Simulation summary

1. Ag2HgSiTe3Se (Cm): ensemble Monte Carlo (on r²SCAN's valleys corrected by HSE06) (remark: with imaginary phonons left out) drop in electron drift velocity from its peak to its value at twice the peak field 5 %, electron peak velocity v_peak 0.68 10⁷ cm/s, field required for 90% of maximum electron velocity 12 kV/cm, Monte Carlo electron mobility along the field 830 cm² V⁻¹ s⁻¹, average electron energy at 20 kV/cm 0.118 eV, average electron velocity over the first 50 nm at 20 kV/cm 0.86 10⁷ cm/s
2. chalcopyrite AgGaSe2 (I-42d): ensemble Monte Carlo (on r²SCAN's valleys corrected by HSE06) drop in electron drift velocity from its peak to its value at twice the peak field 35 %, electron peak velocity v_peak 1.92 10⁷ cm/s, field required for 90% of maximum electron velocity 13 kV/cm, Monte Carlo electron mobility along the field 1600 cm² V⁻¹ s⁻¹, threshold field E_th for peak electron velocity 17 kV/cm, average electron energy at 100 kV/cm 1.088 eV
3. Ag2MgSnTe4 (No. 121): ensemble Monte Carlo (on r²SCAN's valleys corrected by HSE06) drop in electron drift velocity from its peak to its value at twice the peak field 19 %, electron peak velocity v_peak 0.85 10⁷ cm/s, field required for 90% of maximum electron velocity 5.2 kV/cm, average electron energy at 20 kV/cm 0.183 eV, average electron velocity over the first 50 nm at 20 kV/cm 1.36 10⁷ cm/s, electron v_d (20 kV/cm) 0.641 10⁷ cm/s
4. ordered Cd0.25Zn0.75Se (No. 215): ensemble Monte Carlo (on r²SCAN's valleys corrected by HSE06) drop in electron drift velocity from its peak to its value at twice the peak field 35 %, electron peak velocity v_peak 1.83 10⁷ cm/s, field required for 90% of maximum electron velocity 22 kV/cm, Monte Carlo electron mobility along the field 880 cm² V⁻¹ s⁻¹, threshold field E_th for peak electron velocity 28 kV/cm, average electron energy at 100 kV/cm 1.356 eV
5. MgBe2P2 (No. 164): ensemble Monte Carlo (on r²SCAN's valleys corrected by HSE06) (remark: with couplings borrowed from higher states) drop in electron drift velocity from its peak to its value at twice the peak field 23 %, electron peak velocity v_peak 1.82 10⁷ cm/s, field required for 90% of maximum electron velocity 76 kV/cm, Monte Carlo electron mobility along the field 420 cm² V⁻¹ s⁻¹, threshold field E_th for peak electron velocity 110 kV/cm, average electron energy at 100 kV/cm 0.245 eV
6. digallium pentatelluride (No. 87): ensemble Monte Carlo (on r²SCAN's valleys corrected by HSE06) (remark: with couplings borrowed from higher states) drop in electron drift velocity from its peak to its value at twice the peak field 16 %, electron peak velocity v_peak 0.59 10⁷ cm/s, field required for 90% of maximum electron velocity 20 kV/cm, Monte Carlo electron mobility along the field 370 cm² V⁻¹ s⁻¹, average electron energy at 20 kV/cm 0.076 eV, average electron velocity over the first 50 nm at 20 kV/cm 0.52 10⁷ cm/s
7. famatinite-type InGa3P4 (I-42m): ensemble Monte Carlo (on r²SCAN's valleys corrected by HSE06) drop in electron drift velocity from its peak to its value at twice the peak field 8 %, electron peak velocity v_peak 0.94 10⁷ cm/s, field required for 90% of maximum electron velocity 48 kV/cm, Monte Carlo electron mobility along the field 750 cm² V⁻¹ s⁻¹, average electron energy at 100 kV/cm 0.209 eV, average electron velocity over the first 50 nm at 100 kV/cm 1.15 10⁷ cm/s
8. ZnAl2GeN4 (No. 121): ensemble Monte Carlo (on r²SCAN's valleys corrected by HSE06) drop in electron drift velocity from its peak to its value at twice the peak field 14 %, electron peak velocity v_peak 2.47 10⁷ cm/s, field required for 90% of maximum electron velocity 160 kV/cm, Monte Carlo electron mobility along the field 1200 cm² V⁻¹ s⁻¹, average electron energy at 100 kV/cm 0.084 eV, average electron velocity over the first 50 nm at 100 kV/cm 1.81 10⁷ cm/s
9. MgHg2Se2S (No. 36): ensemble Monte Carlo (on r²SCAN's valleys corrected by HSE06) drop in electron drift velocity from its peak to its value at twice the peak field 30 %, electron peak velocity v_peak 1.79 10⁷ cm/s, field required for 90% of maximum electron velocity 25 kV/cm, Monte Carlo electron mobility along the field 700 cm² V⁻¹ s⁻¹, threshold field E_th for peak electron velocity 33 kV/cm, average electron energy at 100 kV/cm 1.115 eV
10. ordered Ga0.25Al0.75P (No. 215): ensemble Monte Carlo (on r²SCAN's valleys corrected by HSE06) drop in electron drift velocity from its peak to its value at twice the peak field 18 %, electron peak velocity v_peak 1.41 10⁷ cm/s, field required for 90% of maximum electron velocity 83 kV/cm, Monte Carlo electron mobility along the field 470 cm² V⁻¹ s⁻¹, average electron energy at 100 kV/cm 0.173 eV, average electron velocity over the first 50 nm at 100 kV/cm 1.31 10⁷ cm/s
11. LuCuO2 (No. 166): ensemble Monte Carlo (on r²SCAN's valleys corrected by HSE06) (remark: with imaginary phonons left out) drop in electron drift velocity from its peak to its value at twice the peak field 7 %, electron peak velocity v_peak 0.92 10⁷ cm/s, field required for 90% of maximum electron velocity 250 kV/cm, Monte Carlo electron mobility along the field 75 cm² V⁻¹ s⁻¹, average electron energy at 300 kV/cm 0.112 eV, average electron velocity over the first 50 nm at 300 kV/cm 0.885 10⁷ cm/s
12. AlSiTe3 (No. 162): ensemble Monte Carlo (on r²SCAN's valleys corrected by HSE06) (remark: with couplings borrowed from higher states) drop in electron drift velocity from its peak to its value at twice the peak field 11 %, electron peak velocity v_peak 0.656 10⁷ cm/s, field required for 90% of maximum electron velocity 65 kV/cm, Monte Carlo electron mobility along the field 140 cm² V⁻¹ s⁻¹, average electron energy at 100 kV/cm 0.129 eV, average electron velocity over the first 50 nm at 100 kV/cm 0.72 10⁷ cm/s